| compound | functional | remark | log_10 K (25 °C) |
|---|---|---|---|
| aqueous ligand exchange reaction [MoO3F2(H2O)]²⁻ + HF → [MoO2F3(OH)]²⁻ + H2O | LC-ωPBE-D3(BJ)/SMD//B3LYP-D4 with no outer waters | not checked against measurements, and ωB97M-V/SMD's mean absolute error on binding constants is 8.1 log units | 8.3 |